Simulation summary

MnCuCo4Sn2 [P4/mmm], SL with (m, n) = (2, 2) by HSE03 (remark: doubtful: it relaxed to a cell whose proportions differ from the given one's by over 8%) -> net spin moment 1.34 μB/atom
ordered Pd3Se0.5S0.5 [C2/m], SL with (m, n) = (2, 2) by r2SCAN+SOC -> ΔHf -0.23 eV/atom